Ni3Cu5 (P4mm), +2% uniaxial strain along [110], other dimensions held by PET-OMat-S (machine-learned potential) -> strain energy 3.605 meV per atom, uniaxial stress σ (positive in tension) 4.954 GPa
InGa2 (I4/mmm), +3% biaxial strain in the (001) plane by PET-OMat-S (machine-learned potential) -> strain energy 5.443 meV per atom, average in-plane stress (tensile positive) 1.299 GPa
Ag₂Cu₂Al (Imm2), uniaxial strain ∥ [100]: -3%, transverse dimensions constant by DFT (PBEsol) (remark: doubtful) -> strain energy 7.795 meV per atom
HfZrPdS6 (P1), +2% biaxial strain in the (010) plane, other dimensions held by SevenNet-l3i5+D3(BJ) (machine-learned potential) -> strain energy 9.593 meV per atom, average in-plane stress (tensile positive) 3.610 GPa
Nb₂Sn₃S₁₀ (C2/m), +1.5% [010]/[100] shear strain by r²SCAN+D3(BJ) -> strain energy -0.473 meV per atom, shearing stress (τ) 0.569 GPa
MgSiO3 post-perovskite (Cmcm), -3% biaxial strain in the (001) plane, other dimensions held by rigid-ion Morse (force field) -> strain energy 28.31 meV per atom, average in-plane stress (tensile positive) -18.92 GPa
kesterite-type CZTS, (110) biaxial strain, ε = +1.6% by DFT (r2SCAN) -> strain energy 4.201 meV per atom, average in-plane stress (tensile positive) 2.155 GPa
Fe2In3 (P-3m1), +2% biaxial strain in the (0001) plane, other dimensions held by PET-OMat-S (machine-learned potential) -> strain energy 7.850 meV per atom, average in-plane stress (tensile positive) 3.085 GPa
chalcopyrite CdGeAs2 (I-42d), -2.4% biaxial strain in the (100) plane by DFT (r2SCAN) -> strain energy 8.479 meV per atom, average in-plane stress (tensile positive) -2.244 GPa
MoIr₃ (P6₃/mmc), (0001) biaxial strain, ε = -0.5% by MACE-MPA-0 (machine-learned potential) -> strain energy 1.868 meV per atom, average in-plane stress (tensile positive) -4.173 GPa
CoN (cobalt mononitride) (F-43m), (110) biaxial strain, ε = +2% by CHGNet 0.3.0 (machine-learned potential) -> strain energy -0.067 meV per atom, average in-plane stress (tensile positive) 0.514 GPa
perovskite potassium tantalate, (110) biaxial strain, ε = +1% by r²SCAN-L -> strain energy 2.825 meV per atom, average in-plane stress (tensile positive) 3.921 GPa
Ni2CuSn (Fm-3m), +1.5% uniaxial strain along [001] by SevenNet-l3i5 (machine-learned potential) -> strain energy -0.236 meV per atom, uniaxial stress σ (positive in tension) -0.410 GPa
SrZnBiF (P4/nmm), +1.5% equibiaxial strain in (001), other strain components zero by DFT (r2SCAN) -> strain energy 3.739 meV per atom, average in-plane stress (tensile positive) 1.635 GPa
Ga6AlInAs7Sb (Cm), -1.5% uniaxial strain along [001], other dimensions held by PET-OMat-S (machine-learned potential) -> strain energy 1.847 meV per atom, uniaxial stress σ (positive in tension) -1.596 GPa
GeSi₂O₆ (C222), +1.6% equibiaxial strain in (001), other strain components zero by DFT (r2SCAN) -> strain energy 5.253 meV per atom, average in-plane stress (tensile positive) 4.054 GPa
MnAl (manganese aluminum) (Pm-3m), (001) biaxial strain, ε = +1.6% by DFT (r2SCAN) (remark: doubtful) -> strain energy 2.326 meV per atom, average in-plane stress (tensile positive) 1.494 GPa
AgAu₂Pb (Cmc2₁), -2.25% equibiaxial strain in (100), other strain components zero by DFT (PBEsol) -> strain energy 15.68 meV per atom, average in-plane stress (tensile positive) -5.937 GPa
Ba₂Bi₂O₅ (Ima2), -4.5% equibiaxial strain in (001), other strain components zero by DFT (r2SCAN) -> strain energy 46.45 meV per atom, average in-plane stress (tensile positive) -8.961 GPa
NaTaI₆ (C2/m), (010) biaxial strain, ε = +1% by r²SCAN+D3(BJ) -> strain energy 0.778 meV per atom, average in-plane stress (tensile positive) 0.311 GPa
PtNi₆Au (P4/mmm), (001) biaxial strain, ε = -1.5% by EAM (force field) -> strain energy 3.152 meV per atom, average in-plane stress (tensile positive) -2.938 GPa
Ba2MgSeO6 (Fm-3m), -2.4% biaxial strain in the (001) plane by MACE-MPA-0 (machine-learned potential) -> strain energy 8.884 meV per atom, average in-plane stress (tensile positive) -4.777 GPa
Ti₅MoCo₄ (P4/mmm), (001) biaxial strain, ε = +1.5% by SevenNet-0 (machine-learned potential) -> strain energy 2.399 meV per atom, average in-plane stress (tensile positive) 1.877 GPa
Tl2O (R-3m), -0.75% uniaxial strain along [11-20] by DFT-LDA -> strain energy 0.163 meV per atom, uniaxial stress σ (positive in tension) -0.329 GPa